First-principles data

r2SCAN predicts that Nb2C (Fd-3m) has a density of 7.73 g/cm³, a formation energy ΔEcp relative to the most competing phases of 129 meV/atom, an energy of cohesion of 7.29 eV per atom and a DOS at EF of 0.97 per eV per atom. When Nb2C (hexagonal) is measured, the density is 7.8 g/cm³ (298 K). When Nb2C (hexagonal, P63/mmc) is measured, the cohesive energy is 8.1 eV per atom (atomization energy from thermochemical data at 298 K).

r2SCAN gives a (103) slab of MgTiGa₂ (No. 123) a work function φ of 4.30 eV.

r2SCAN gives Rb₂Mn₂C₁₂O₁₂·2H₂O (No. 14) a net spin moment of 0.00 Bohr magnetons per atom.

r2SCAN+rVV10 predicts that a (100) slab of ScSbO₄ (No. 60) has a specific surface energy of 1.44 J m⁻².

r2SCAN+D4 predicts that trigonal GST-427 has a V/N of 28.9 Å3/atom.

LDA predicts that L12 YIn₃ has a compression modulus of 69 GPa.

r2SCAN predicts that ZnBe3Te4 (I-42m) has a V/N of 24.0 Å3/atom.

r2SCAN predicts that La₂Pd₄Zn₅ (No. 69) has a V/N of 18.9 Å3/atom.